According to HSE, ScSr$_{2}$TaO$_{6}$ [Pmm2, No. 25] has a calculated bandgap energy of 2.69 eV.
According to r²SCAN, Sn$_{2}$ZnO$_{3}$ [C2/m, No. 12] has a calculated bandgap energy of 1.62 eV.
At the LDA level, WNbSe2Te2 [P3m1] (+0.8% biaxial strain in the (0001) plane) shows a calculated bandgap energy of 0.00 eV.
At the PBE+D3(BJ) level, ZrPtS$_{2}$Se$_{2}$ [C2/m, No. 12] shows a calculated bandgap energy of 0.00 eV.
According to LDA+U, PFeO3 [P4mm] (at 5 GPa) (remark: doubtful: so small a gap may close between the k-points) has a calculated bandgap energy of 0.09 eV.
At the GFN1-xTB (tight binding) level, a 2D form of WMoS$_{4}$ (uniaxially strained in-plane by +1.5%, normal to a shortest lattice vector, remaining dimensions unchanged) shows a calculated bandgap energy of 1.53 eV.
According to GW (G0W0 from PBE), AlN [Fm-3m] (-1% biaxial strain in the (111) plane) has a calculated bandgap energy of 6.21 eV. Experimentally, unstrained AlN (phase not stated) has a band gap of 6.2 eV (298 K, second group's measurement, ±0.1 eV, optical absorption).
At the HSE06@PBE level, SrC$_{2}$N$_{2}$S$_{2}$ [C2/c, No. 15] ((001)-plane biaxial strain: -3%, cell clamped out of plane) shows a calculated bandgap energy of 4.88 eV.